Calculations on a Σ5 (001) twist bicrystal of bcc Mo with Mn at the interface (taking the place of molybdenum atoms, 1.01 solute atoms per square nanometre) with GGA-PBEsol (remark: the functionals differ on the solute's moment) yield a magnetic moment of the Mn solute of 1.28 μB.
Calculations on Si-O cleavage by aqueous HF/HCl in a Si(OSiH3)3-OSiH3 cluster representing SiO2 (3 additional explicit water molecules, 1 M preassociated etchant, alternative associative pathway, not the lowest path found) with PBE0-D3(BJ)/SMD//B3LYP-D4 (remark: this method missed its lab check) yield a free energy of activation ΔG_act (25 °C, max. rise from reactants or any prior minimum) of 85.7 kJ mol⁻¹.
With r2SCAN+rVV10, we obtain for wurtzite Al0.75Sc0.25N with Be on 8.33% of the cation sites and O on 8.33% of the anion sites (zero pressure, single Al32Sc12Be4N44O4 SQS realization, lowest switching path found with all atoms free to move independently, 48 f.u.) an average volume per cation in the transition-state structure of 22.30 Å³, a ratio of lattice constants c/a at the transition state of 1.509 and a calculated band gap (at the transition state) of 3.27 eV.
With r2SCAN+rVV10 on rescaled r2SCAN geometries, we obtain for the bound vacancy–phosphorus pair in cubic Pd (No. 225) (remark: not checked against measurements; run without spin, though r2SCAN would give the crystal moments) a log10 of the vacancy concentration per host atom required to trap 50% of the P at 100 °C of -17.7, a log10 of the vacancy concentration per host atom required to trap 50% of the P at 400 °C of -10.7 and a log10 of the vacancy concentration per host atom required to trap 50% of the P at 800 °C of -7.4.
Calculations on a 2-atom Ti cluster on the bare, p(2×2)-reconstructed Si(100) surface with buckled dimers (most stable configuration found, no reaction with the surface) with HSE06+D3(BJ)//r2SCAN+rVV10 (remark: the same calculation in r2SCAN+rVV10 missed its lab check; may include a change of the surface itself; an atom lies within the surface; the intact adatom is only metastable; rests on an intact structure that is metastable against reacting with the surface; the program warned about an electronic state; the flat form isn't level) yield an energy gain per atom on clustering of isolated adatoms (positive if clustering is favorable) of -0.12 eV and an energy required to detach a single atom from the cluster onto the bare surface as an isolated adatom of -0.24 eV.
Calculations on the Ta–Hf complex (Ta_Zr–Hf_Zr) in monoclinic ZrO2 (No. 14) (charge 0, spin 1/2, about C1 symmetry, nucleus: O with 3 Zr at 2.17 to 2.25 Å and 1 Ta at 2.23 Å, 2.23 Å from the atom with the most spin) with r2SCAN on HSE06 geometries yield a ¹⁷O quadrupole coupling constant of -1.42 MHz and a spin density integrated over the atom's Voronoi cell of 0.025 electrons.
Calculations on a Zn atom (bonded to 3 O and 1 H; to 4 O without the defect; 1.73 Å from the defect) at an O vacancy holding one H (charge -1; as H on metal; the missing O was bonded to 4 Zn; nearest metals Zn at 1.8 Å, Zn at 1.9 Å, Zn at 2.1 Å, Zn at 2.1 Å and Ga at 3.5 Å) in amorphous In-Ga-Zn oxide (In:Ga:Zn = 5:1:6) with r²SCAN (remark: not checked against measurements; a learned potential made the glass; it may ionize in a larger cell; metals trap two of the electrons, and in HSE06 such forms are almost never as stable as charge +1; without the cell's charged background, about 0.2 eV higher per unit of positive charge; with the core hole its sign may differ) yield an initial-state Zn 1s core-level binding energy shift relative to the Zn average in the defect-free film of 0.86 eV and an initial-state Zn 1s core-level shift (CLS) from the same atom's binding energy in the pristine structure of 0.81 eV.
With HSE06 ΔSCF on r2SCAN+rVV10 geometries, we obtain for a C atom (in C9H21O3Ti; bonded to 3 H and C; one of 6 alike) of the adsorbed product of the step O-SiMe3* + Ti(OiPr)4 → O-Ti(OiPr)3* + SiMe3(OiPr) (earlier: SiMe3(NMe2) binds at O-H and loses NMe2 as HNMe2) on hydroxylated α-cristobalite SiO2(101) (single silanols, 4.9 OH/nm²) (at a coverage of 0.61/nm²) (remark: not checked against measurements; the product may have lower forms) a core-level C 1s binding-energy shift (relative to C bonded to 3 H and C in gaseous Ti(OiPr)4) of 0.09 eV.
Calculations on Si interstitial near the SiO2/Si3N4 interface (6.6 Å into amorphous Si3N4 from interface 2, bonded to 4 N at charge +4 and to 1 H + 2 N + 1 Si at charge -2) with TASK (remark: one site in one model; a metastable level in HSE06; the glass itself may hold the carrier; includes a wider rearrangement of the stack; its rebonding leaves an atom further out short of a bond; the defect moves or rebonds away from this site; not converged with the cell's size; the same calculation in HSE06 missed its lab check) yield a (+4/+3) charge transition level above the VBM of amorphous Si3N4 of 0.80 eV.
With rev-vdW-DF2, we obtain for the band of the antisymmetric Hf-N stretch of N bonded to two C and Hf (mixed with the N-C stretch of CH2 bonded to C and N; rock of CH3 bonded to N; one mode per cell) at the reacting site after the step O-H* + Hf(NEtMe)4 → O-Hf(NEtMe)3* + HNEtMe on Ge(100)-(2×1), with one OH and one H on each dimer, and every OH on the same side of the row (1.3 nm² cell) (remark: not checked against measurements; the product may have lower forms) an IIR per cell (E ⊥ surface) of 0.2 km/mol.
Calculations on the reaction Ge-O + NH3 → Ge-NH2 + H-O of one molecule with one Ge-O bond in amorphous GeO2 (at one 1.77 Å bond picked as typical, with the attacked Ge bonded to 4 O, and the leaving O to 2 Ge at an angle of 113° to the bond) with PBE0-D3(BJ) on r2SCAN+rVV10 geometries (remark: a learned potential made the glass; the attacked bond doesn't fully break) yield a calculated gamma-point energy gap of the simulation cell at the TS geometry of 4.37 eV and a calculated cell bandgap at the Γ point after the reaction of 5.19 eV.
Calculations on a B interstitial (B_i) in cubic BN (No. 216) (spin magnetic moments of 0 and 1 μB in charge states +1 and 0, respectively, metastable in charge state 0) with HSE06 yield a total mass-weighted distortion ΔQ (+1/0) of 0.82 amu^½ Å and a largest shift in atomic position between the relaxed +1 and 0 charge states of 0.18 angstrom.
Calculations on a C atom (in C4H12N2Si; bonded to 3 H and N; one of 4 alike) of reacted SiH2(NMe2)2 (split into C4H12N2Si (on Ir and O), H (on O) and H (on Ir)) on (2×2)-O_fcc/Ir(111) at θ_O = 0.25 (at a coverage of 0.98/nm²) with r2SCAN+rVV10 (remark: other products may be lower) yield a minimum C–H bond length of 1.09 angstrom, a C-H bond length (max) of 1.10 angstrom, a bond length d(C-N) of 1.45 angstrom and a vertical position with respect to the top non-H surface atom prior to adsorption of 3.4 angstrom.
Calculations on a C atom (bonded to H and 3 C; one of 3 alike) of intact adsorbed Al(iBu)3 on hydroxylated α-Al2O3(0001) (15.3 bridging OH/nm²) (at a coverage of 0.73/nm²) with r2SCAN ΔSCF on r2SCAN+rVV10 geometries (remark: its lab check passed, but had no case like this) yield a C 1s core-level binding energy (CLBE, from the surface's pre-adsorption vacuum level, aligned to one measured peak) of 288.68 eV.
With rev-vdW-DF2 with HSE06 band edges, we obtain for a substitutional Ta impurity at the Zn site (Ta_Zn) in tetragonal ordered Mg0.5Zn0.5Se (No. 115) (ordered alloy, chemical potentials referenced to the elemental phases) (remark: not checked against measurements) an E_form (EF at midgap) of 2.63 eV and a thermodynamically stable charge state at EF = E_VBM + Eg/2 of 2 e.
With ωB97X-D3(BJ), we obtain for the transition state of the gas-phase addition Mo((CH3)3CN)2Cl2 + HI → Mo((CH3)3CNH)((CH3)3CN)Cl2I (singlet PES) a H···I separation in the bond undergoing cleavage of 1.79 angstrom, a MBO of the breaking H–I bond of 0.69, a Mo···I separation in the nascent bond of 3.49 angstrom, a Mayer bond order of the forming Mo-I bond of 0.28, a H···N separation in the nascent bond of 1.45 angstrom and a Mayer bond order of the forming H-N bond of 0.21.